Computed values

crystal & system & functional & result \\
\hline
intermediate in the aqueous cleavage of the Si-O bond of Si(CH3)2(OH)-OSiH3 (a cluster model of a low-k organosilicate) by acid hydrolysis with H3O⁺ & 3 further explicit waters, etchant at 1 mol/L, associative path; at this point: adduct & ωB97M-V/SMD//B3LYP-D4 & Wiberg bond index (WBI) for the Si-O bond to the departing group 0.37; charge of the central Si in Knizia's intrinsic atomic orbital scheme 1.66 e; IAO charge on the leaving O -0.83 e \\
second intermediate in the aqueous cleavage of the Si-O bond of Si(OSiH3)3-OH (a cluster model of SiO2) by F⁻ with NH4⁺ & 3 further explicit waters, etchant at 1 mol/L, its parts already together, associative path; at this point: adduct & ωB97M-V/SMD//B3LYP-D4 & Wiberg bond index (WBI) for the Si-O bond to the departing group 0.45; charge of the central Si in Knizia's intrinsic atomic orbital scheme 1.90 e; IAO charge on the leaving O -0.74 e; Si-F Wiberg bond order (new bond) 0.47 \\
second intermediate in the aqueous cleavage of the Si-O bond of Si(OH)F2-OSiH3 (a cluster model of SiO2) by HO2⁻ (keeping its O-O bond) & 3 further explicit waters, etchant at 1 mol/L, associative path; at this point: adduct & ωB97M-V/SMD//B3LYP-D4 & Wiberg bond index (WBI) for the Si-O bond to the departing group 0.59; charge of the central Si in Knizia's intrinsic atomic orbital scheme 1.89 e; IAO charge on the leaving O -1.04 e \\
TS1 for Si–O bond cleavage in Si(OH)$_{2}$F-OSiH$_{3}$ (SiO$_{2}$ cluster model) by aqueous OH⁻ & no further explicit waters, etchant at 1 mol/L, associative path; at this point: Si-O forms and H transfer & ωB97M-V/SMD//B3LYP-D4 & Wiberg bond index (WBI) for the Si-O bond to the departing group 0.71; charge of the central Si in Knizia's intrinsic atomic orbital scheme 1.97 e; IAO charge on the leaving O -1.02 e; Wiberg bond index of the forming Si–O bond 0.16 \\